| compound | theory | remark | shortest interatomic distance to H at the top of the lowest hopping barrier [Å] | elevation above the unadsorbed surface's outermost atom at the activated state of the easiest hop [Å] | Bader charge at the saddle point of the lowest-barrier hop [e] | abs(μ_spin) on the adatom (Hirshfeld, easiest-hop saddle) [μ_B] |
|---|---|---|---|---|---|---|
| lone Pd atom adsorbed on H-covered Si(100)-2×1 (two H per dimer, one on each Si atom) | r2SCAN+rVV10 | - | 1.94 | -0.75 | -0.29 | 0.00 |
| single adsorbed Nb atom on θ-TaN(0001) bearing a full NH layer at the next N positions | rev-vdW-DF2 | an idealized termination | 1.84 | 0.25 | 1.84 | 0.00 |